compound	system	functional	remark	electric quadrupole coupling constant C_Q of the O-17 nucleus [MHz]	quadrupolar asymmetry
amorphous InGaZnO4 of low density (5.24 g/cm³)	O atom (bonded to 1 In, 1 Ga and 2 Zn; 3.50 Å from the defect) at interstitial H (charge -1; as H on metal; nearest metals In at 1.8 Å, In at 2.9 Å, Zn at 3.3 Å, In at 3.4 Å and Zn at 3.5 Å)	r2SCAN	such values missed their lab check; a learned potential made the glass; usually not the lowest form at this charge	1.57	0.56